DFT results

r2SCAN-D4//ωB97X-D3(BJ) run on gaseous Rh(SiH3), name: (silyl)rhodium (remark: the singlet is spin-contaminated, so the true gap may differ much) finished: triplet-to-singlet electronic energy change = 0.27 eV
B2GP-PLYP-D3(BJ)//ωB97X-D3(BJ) run on gaseous AgO⁻, triplet, anion of: silver monoxide (remark: the singlet is spin-contaminated, so the true gap is probably about twice this) finished: triplet-to-singlet electronic energy change = 0.10 eV
ωB97M-V//ωB97X-D3(BJ) run on gaseous IrF3Cl⁻, triplet, anion of: chlorotrifluoroiridium (remark: the singlet is spin-contaminated, so the true gap is probably about twice this) finished: triplet-to-singlet electronic energy change = 0.37 eV
B2GP-PLYP-D3(BJ)//ωB97X-D3(BJ) run on gaseous TiClBr2⁻, triplet, anion of: dibromochlorotitanium (remark: the singlet is spin-contaminated, so the true gap is probably about twice this) finished: triplet-to-singlet electronic energy change = 0.34 eV
ωB97M-V//ωB97X-D3(BJ) run on gaseous Ni(OH)(acac), name: (acetylacetonato)(hydroxo)nickel (remark: the singlet is spin-contaminated, so the true gap may differ much) finished: triplet-to-singlet electronic energy change = 0.42 eV
ωB97M-V//ωB97X-D3(BJ) run on gaseous Ir(MeCp), name: (methylcyclopentadienyl)iridium (remark: the singlet is spin-contaminated, so the true gap is probably about twice this) finished: triplet-to-singlet electronic energy change = 0.23 eV
PBE0-D3(BJ)//ωB97X-D3(BJ) run on gaseous MoH2Cl2, name: dichlorodihydridomolybdenum (remark: the singlet is spin-contaminated, so the true gap is probably about twice this) finished: triplet-to-singlet electronic energy change = 0.35 eV
PBE0-D3(BJ)//ωB97X-D3(BJ) run on gaseous TiEt⁻, triplet, anion of: ethyltitanium (remark: the singlet is spin-contaminated, so the true gap is probably about twice this) finished: triplet-to-singlet electronic energy change = 0.44 eV
PBE0-D3(BJ)//ωB97X-D3(BJ) run on gaseous AsO⁻, triplet, anion of: arsenic monoxide (remark: the singlet is spin-contaminated, so the true gap is probably about twice this) finished: triplet-to-singlet electronic energy change = 0.24 eV
ωB97M-V//ωB97X-D3(BJ) run on gaseous Ru(OAc)2, name: bis(acetato)ruthenium (remark: the singlet is spin-contaminated, so the true gap is probably about twice this) finished: triplet-to-singlet electronic energy change = 0.34 eV
B2GP-PLYP-D3(BJ)//ωB97X-D3(BJ) run on gaseous ZrCpBr, name: bromo(cyclopentadienyl)zirconium (remark: the singlet is spin-contaminated, so the true gap is probably about twice this) finished: triplet-to-singlet electronic energy change = 0.14 eV
B2GP-PLYP-D3(BJ)//ωB97X-D3(BJ) run on gaseous Ir(EtCp)(CO), name: carbonyl(ethylcyclopentadienyl)iridium (remark: the singlet is spin-contaminated, so the true gap may differ much; a ground state's spin is unsure) finished: triplet-to-singlet electronic energy change = 0.00 eV
ωB97M-V//ωB97X-D3(BJ) run on gaseous NiHF, name: fluorohydridonickel (remark: the singlet is spin-contaminated, so the true gap is probably about twice this) finished: triplet-to-singlet electronic energy change = 0.58 eV
ωB97M-V//ωB97X-D3(BJ) run on gaseous Mo(CO)(NO)⁺, triplet, cation of: carbonyl(nitrosyl)molybdenum (remark: the singlet is spin-contaminated, so the true gap may differ much; spin-contaminated) finished: triplet-to-singlet electronic energy change = 0.21 eV
PBE0-D3(BJ)//ωB97X-D3(BJ) run on gaseous Ru(OAc)3⁺, triplet, cation of: tris(acetato)ruthenium (remark: the singlet is spin-contaminated, so the true gap is probably about twice this) finished: triplet-to-singlet electronic energy change = 0.35 eV
ωB97M-V//ωB97X-D3(BJ) run on gaseous Mo(NtBu)(NMe2)⁻, triplet, anion of: (tert-butylimido)(dimethylamido)molybdenum (remark: the singlet is spin-contaminated, so the true gap is probably about twice this) finished: triplet-to-singlet electronic energy change = 0.40 eV